YPdAl (space group Pnma)
functional: HSE06 hybrid DFT
electronic DOS in a window of about ±0.4 eV centered on the Fermi energy: 0.390 states/eV per atom

Mg$_8$SbAs$_3$N$_2$ (space group Amm2)
functional: HSE06 hybrid DFT
calculated bandgap: 0.0 eV

Ti2Al (space group P63/mmc), neutral Ti vacancy (11-fold site), 36-atom cell
functional: r2SCAN meta-GGA
mean radial displacement of the defect's first coordination shell (positive outward): -0.074 Å
greatest distance moved by any host atom: 0.341 Å

ScVO3 (space group R3c)
functional: DFT (PBEsol)
magnetic moment: 0.4 Bohr magnetons per atom

Sm3YRh4 (space group Im-3m)
functional: DFT (PBEsol)
electronic DOS in a window of about ±0.4 eV centered on the Fermi energy: 3.161 states/eV per atom
spin polarization around the Fermi energy: 83.99 %
maximum spin magnetic moment on a single atom: 5.408 μ_B
excess enthalpy over a mechanical mixture of Pm-3m SmRh and Pm-3m YRh: 14.67 meV per atom

PbSi5Ge6 (space group P3m1), As substituting for Ge (site 2 of 6), 1 in 18
functional: r2SCAN meta-GGA
electronic DOS in a window of about ±0.4 eV centered on the Fermi energy: 0.189 states/eV per atom

Mg3ZnAl (space group C2/m)
functional: HSE06 hybrid DFT
electronic DOS in a window of about ±0.2 eV centered on the Fermi energy: 0.279 states/eV per atom

Mn$_2$Ga$_2$Si (space group P-3m1)
functional: WC
magnetic moment: 0.8 Bohr magnetons per atom